Computed values

Fe2Si in P-3m1, no. 164, dilute boron replacing silicon
functional: r²SCAN
ΔH_sol at saturation: 1.92 eV
volume change: -2.6 Å³ per solute atom

Sm2BiO2 in I4/mmm, (103) surface, ending in O over Sm2Bi
functional: r²SCAN
mean in-plane tensile surface stress: 1.7 N/m

shandite Rh3Sn2S2 in R-3m, (0001) surface, ending in half a plane of Sn over S
functional: r²SCAN
mean in-plane tensile surface stress: 1.6 N/m

SrYBS4 in P21/m, (001) surface, ending in Sr over S, from the bulk band edges
functional: HSE06
VBM depth below vacuum: 3.7 eV